First-principles data

[r2SCAN+D3(BJ)] C2H3AgClN (P21/m): mass density = 2.901 g/cc, average nearest-neighbour interatomic distance = 1.386 angstrom, a-axis lattice constant = 3.768 angstrom, cell length b = 6.218 angstrom, c lattice constant = 9.073 angstrom, β angle of the conventional unit cell = 96.82 °
[r2SCAN meta-GGA] Al5 As3 Ga2 P4 (R3m): mass density = 3.443 g/cc, average nearest-neighbour interatomic distance = 2.390 angstrom, a-axis lattice constant = 3.930 angstrom, c lattice constant = 67.40 angstrom, mean bond length between the As site and its 4 nearest neighbours = 2.433 angstrom
[r2SCAN meta-GGA] Co2 Ge1 Ni2 Si1 (P4mm): mass density = 8.043 g/cc, average nearest-neighbour interatomic distance = 2.266 angstrom, a-axis lattice constant = 3.420 angstrom, c lattice constant = 5.929 angstrom, mean bond length between the Co site and its 13 nearest neighbours = 2.683 angstrom
[r2SCAN meta-GGA] Cd2 Mg5 Te7 (R3m): mass density = 4.299 g/cc, average nearest-neighbour interatomic distance = 2.805 angstrom, a-axis lattice constant = 4.593 angstrom, c lattice constant = 78.62 angstrom, mean bond length between the Mg site and its 4 nearest neighbours = 2.803 angstrom
[r2SCAN meta-GGA] Ga1 Ir4 Mg1 Zn2 (P4/mmm): mass density = 14.91 g/cc, average nearest-neighbour interatomic distance = 2.607 angstrom, a-axis lattice constant = 4.273 angstrom, c lattice constant = 6.062 angstrom, mean bond length between the Ir site and its 12 nearest neighbours = 2.747 angstrom
[r2SCAN meta-GGA] Ga1 La1 Ni1 Pt1 (R3m): mass density = 9.720 g/cc, average nearest-neighbour interatomic distance = 2.626 angstrom, a-axis lattice constant = 4.271 angstrom, c lattice constant = 15.00 angstrom, mean bond length between the Ga site and its 6 nearest neighbours = 2.522 angstrom
[r2SCAN meta-GGA] Al1 Cu1 Hf1 Rh1 (F-43m): mass density = 10.19 g/cc, average nearest-neighbour interatomic distance = 2.700 angstrom, a-axis lattice constant = 6.235 angstrom, mean bond length between the Rh site and its 8 nearest neighbours = 2.700 angstrom
[r2SCAN meta-GGA] Cu1 Pb1 Sc1 (F-43m): mass density = 8.392 g/cc, average nearest-neighbour interatomic distance = 2.727 angstrom, a-axis lattice constant = 6.298 angstrom, mean bond length between the Cu site and its 8 nearest neighbours = 2.727 angstrom
[r2SCAN meta-GGA] AuGaO2 (P63/mmc): mass density = 10.31 g/cc, average nearest-neighbour interatomic distance = 2.020 angstrom, a-axis lattice constant = 3.003 angstrom, c lattice constant = 12.32 angstrom, mean bond length between the Ga site and its 6 nearest neighbours = 1.996 angstrom
[r2SCAN meta-GGA] Ga2AlPN2 (P3m1): mass density = 4.460 g/cc, average nearest-neighbour interatomic distance = 1.987 angstrom, a-axis lattice constant = 3.391 angstrom, c lattice constant = 8.427 angstrom, mean bond length between the N site and its 4 nearest neighbours = 2.015 angstrom
[r2SCAN meta-GGA] Ga1 Sb1 (R-3m): mass density = 5.465 g/cc, average nearest-neighbour interatomic distance = 2.566 angstrom, a-axis lattice constant = 4.344 angstrom, c lattice constant = 21.36 angstrom, shortest distance between gallium and a neighbouring atom = 2.463 angstrom; vs experiment: Ga1 Sb1 (F-43m): density 5.61 g/cm³ (300 K)
[r2SCAN meta-GGA] Ca4 F4 O1 S1 (C2/m): mass density = 3.042 g/cc, average nearest-neighbour interatomic distance = 2.359 angstrom, a-axis lattice constant = 14.05 angstrom, cell length b = 3.799 angstrom, c lattice constant = 6.569 angstrom, β angle of the conventional unit cell = 117.7 °
[r2SCAN meta-GGA] Al3 Cu1 Ta4 (P3m1): mass density = 10.83 g/cc, average nearest-neighbour interatomic distance = 2.768 angstrom, a-axis lattice constant = 2.883 angstrom, c lattice constant = 18.49 angstrom, mean bond length between the Ta site and its 12 nearest neighbours = 2.913 angstrom
[DFT (PBEsol)] Al6 As4 Ga1 N3 (C2/m): mass density = 4.467 g/cc, average nearest-neighbour interatomic distance = 2.127 angstrom, a-axis lattice constant = 13.22 angstrom, cell length b = 3.186 angstrom, c lattice constant = 10.22 angstrom, β angle of the conventional unit cell = 98.18 °
[r2SCAN meta-GGA] BaAuO2 (C2/m): mass density = 8.424 g/cc, average nearest-neighbour interatomic distance = 2.193 angstrom, a-axis lattice constant = 7.335 angstrom, cell length b = 10.18 angstrom, c lattice constant = 3.868 angstrom, β angle of the conventional unit cell = 90.20 °
[r2SCAN meta-GGA] Ba2CaNbSe6 (C2/m): mass density = 5.013 g/cc, average nearest-neighbour interatomic distance = 2.738 angstrom, a-axis lattice constant = 12.98 angstrom, cell length b = 6.891 angstrom, c lattice constant = 8.009 angstrom, β angle of the conventional unit cell = 125.4 °
[r2SCAN meta-GGA] Mg3 Rh4 V1 (R-3m): mass density = 7.773 g/cc, average nearest-neighbour interatomic distance = 2.578 angstrom, a-axis lattice constant = 4.337 angstrom, c lattice constant = 21.07 angstrom, mean bond length between the V site and its 8 nearest neighbours = 2.596 angstrom
[DFT (PBEsol)] Sn3Ge3S4Te2 (Cm): mass density = 5.508 g/cc, average nearest-neighbour interatomic distance = 2.653 angstrom, a-axis lattice constant = 17.78 angstrom, cell length b = 4.046 angstrom, c lattice constant = 8.182 angstrom, β angle of the conventional unit cell = 101.2 °
[HSE06 hybrid DFT] Ba1 Sc2 Se5 Zn1 (I4/mcm): mass density = 5.446 g/cc, average nearest-neighbour interatomic distance = 2.661 angstrom, a-axis lattice constant = 7.775 angstrom, c lattice constant = 13.87 angstrom, mean bond length between the Sc site and its 8 nearest neighbours = 2.881 angstrom
[r2SCAN meta-GGA] Co2 Ge1 Ti1 (Fm-3m), (110) biaxial strain, ε = -1%: mass density = 8.206 g/cc, average nearest-neighbour interatomic distance = 2.487 angstrom, smallest first-neighbour distance of germanium = 2.487 angstrom, d_max from Ge to its first coordination shell = 2.518 angstrom, (110) out-of-plane strain = 0.697 %
[r2SCAN+rVV10] Al2 S1 Si2 Te1 (P2/m): mass density = 3.060 g/cc, average nearest-neighbour interatomic distance = 2.388 angstrom, a-axis lattice constant = 6.623 angstrom, cell length b = 3.860 angstrom, c lattice constant = 11.83 angstrom, β angle of the conventional unit cell = 104.5 °
[r2SCAN meta-GGA] Ba1 Ga2 N4 Si1 (I-42m): mass density = 5.783 g/cc, average nearest-neighbour interatomic distance = 1.930 angstrom, a-axis lattice constant = 5.149 angstrom, c lattice constant = 7.818 angstrom, mean bond length between the Ba site and its 4 nearest neighbours = 2.537 angstrom
[r2SCAN meta-GGA] Ni2CuAuSn8 (I4/mmm): mass density = 8.389 g/cc, average nearest-neighbour interatomic distance = 2.745 angstrom, a-axis lattice constant = 6.359 angstrom, c lattice constant = 13.00 angstrom, average distance between Cu and its 8 nearest neighbours = 2.780 angstrom, average distance between Au and its 8 nearest neighbours = 2.858 angstrom
[r2SCAN+D3(BJ)] Br3 Cl3 Hg4 I2 (Fmm2): mass density = 5.910 g/cc, average nearest-neighbour interatomic distance = 2.618 angstrom, a-axis lattice constant = 8.473 angstrom, cell length b = 8.664 angstrom, c lattice constant = 21.47 angstrom, average distance between Br and its 2 nearest neighbours = 2.642 angstrom